{"compound": "surface reaction H2* + Cl* → HCl* + H* on the Si-terminated Mo5Si3(110) surface", "method": "rev-vdW-DF2", "length of the breaking H-H bond at the TS [Å]": 1.12, "H-Cl bond length in the transition state (forming bond) [Å]": 1.49, "imaginary frequency of the transition state (magnitude, rigid slab) [cm^-1]": 627, "transition-state net Bader charge of the adsorbate [e]": -0.64, "change in forward activation energy on including zero-point energy [eV]": 0.00}
{"compound": "reaction H2* + I* → HI* + H* on Al/Cu-terminated η2-CuAl(001) (axes b < c < a)", "method": "rev-vdW-DF2", "length of the breaking H-H bond at the TS [Å]": 2.99, "H-I bond length in the transition state (forming bond) [Å]": 1.64, "imaginary frequency of the transition state (magnitude, rigid slab) [cm^-1]": 130, "transition-state net Bader charge of the adsorbate [e]": -0.73, "change in forward activation energy on including zero-point energy [eV]": 0.01}
{"compound": "the reaction H2* → 2 H* on Al/Co-terminated CoAl(110) precovered with 3.3 N(CH3)2 per nm²", "system": "0.91 nm² cell", "method": "rev-vdW-DF2", "remark": "the saddle is mainly another motion than the bond's breaking", "length of the breaking H-H bond at the TS [Å]": 0.77, "imaginary frequency of the transition state (magnitude, rigid slab) [cm^-1]": 398, "transition-state net Bader charge of the adsorbate [e]": -0.05, "change in forward activation energy on including zero-point energy [eV]": -0.01}
{"compound": "the reaction H2* + Cl* → HCl* + H* on Al/Cu-terminated θ-CuAl2(101)", "method": "rev-vdW-DF2", "length of the breaking H-H bond at the TS [Å]": 1.15, "H-Cl bond length in the transition state (forming bond) [Å]": 1.49, "imaginary frequency of the transition state (magnitude, rigid slab) [cm^-1]": 570, "transition-state net Bader charge of the adsorbate [e]": -0.76, "change in forward activation energy on including zero-point energy [eV]": -0.04}